monoclinic Au2BaGeS2Se2 in No. 5 / r2SCAN+rVV10 / EFG tensor eigenvalue V_zz for Au -42.5 ×10²¹ V/m² / asymmetry parameter of the electric field gradient at Au 0.06
Ba2PtGa3 in Fmmm / r2SCAN meta-GGA / EFG tensor eigenvalue V_zz for Pt 30.7 ×10²¹ V/m² / asymmetry parameter of the electric field gradient at Pt 0.42